{"formula": "LaPbAlHfO6", "sg": "F-43m, cubic", "xc": "r2SCAN", "average volume per atom [Å³/atom]": 12.3}
{"formula": "CdZnSn2O6", "sg": "R3", "xc": "LDA (VWN)", "theoretical band gap Eg [eV]": 1.18}
{"formula": "BaSrF4", "sg": "P4/mmm, tetragonal", "case": "biaxial ε∥ = +2%, (100) plane", "xc": "PBE+D3(BJ)", "strain energy Es [meV atom⁻¹]": 4.571, "mean in-plane normal stress in the tension-positive convention [GPa]": 2.013}
{"formula": "K2BiAsSnS6", "sg": "P3", "case": "+3% biaxial strain in the (0001) plane, other dimensions held", "xc": "LDA", "electron band mass [mₑ]": 0.75}
{"formula": "rock-salt GaP", "sg": "Fm-3m", "case": "at 1.5 GPa", "xc": "rev-vdW-DF2", "density of states N(E) averaged over approximately EF ± 0.2 eV [states/eV per atom]": 0.538, "Fermi velocity averaged over the Fermi surface [10⁵ m/s]": 8.316, "enthalpy with the P63/mmc phase taken as zero [meV atom⁻¹]": -172.2}
{"formula": "La5AgPb3", "sg": "P63/mcm, hexagonal", "case": "biaxial ε∥ = +1.6%, (10-10) plane", "xc": "MACE-MPA-0 (machine-learned potential)", "strain energy Es [meV atom⁻¹]": 2.513, "mean in-plane normal stress in the tension-positive convention [GPa]": 0.732}
{"formula": "PbSnSeTe", "sg": "P4/mmm", "case": "-3% biaxial strain in the (001) plane", "xc": "revTPSS", "average volume per atom [Å³/atom]": 29.0}
{"formula": "CaGa2S4 (calcium thiogallate)", "sg": "Cccm, orthorhombic", "case": "+0.75% [100] uniaxial strain", "xc": "PBEsol", "remark": "doubtful", "directionally averaged hole effective mass (harmonic mean) [mₑ]": 0.720}
{"formula": "Al3Pt", "sg": "Pm-3m", "xc": "MACE-MPA-0 (machine-learned potential)", "Voigt–Reuss–Hill shear modulus [GPa]": 25.83, "Hill-averaged Young's modulus [GPa]": 73.00, "elastic tensor component C11 [GPa]": 201.0, "elastic tensor component C12 [GPa]": 109.0, "elastic tensor component C44 [GPa]": 17.21, "Poisson's ratio from the Hill-averaged bulk and shear moduli": 0.413}
{"formula": "MoN", "sg": "P63/mmc", "case": "+2% biaxial strain in the (0001) plane, other dimensions held", "xc": "LDA", "density of states N(E) averaged over approximately EF ± 0.2 eV [states/eV per atom]": 0.397, "strain energy Es [meV atom⁻¹]": 20.70, "mean in-plane normal stress in the tension-positive convention [GPa]": 16.39}
{"formula": "Fe3Pt2Co3", "sg": "P-4m2, tetragonal", "xc": "revPBE", "density of states N(E) averaged over approximately EF ± 0.2 eV [states/eV per atom]": 0.959, "spin polarization near the Fermi level [%]": -61.52, "largest local magnetic moment (spin contribution) [Bohr magnetons]": 2.804}
{"formula": "ThCr2Si2-type LaCo2Si2", "sg": "I4/mmm", "xc": "PBEsol", "density of states N(E) averaged over approximately EF ± 0.2 eV [states/eV per atom]": 0.766, "direction-averaged ωp [eV]": 4.006, "basal-plane Drude plasma energy ħω_p [eV]": 3.280, "bare c-axis plasma frequency ωp,c [eV]": 5.161, "ρ × λ (directional average) [10⁻¹⁶ Ω m²]": 13.30, "basal-plane ρλ [10⁻¹⁶ Ω m²]": 17.47}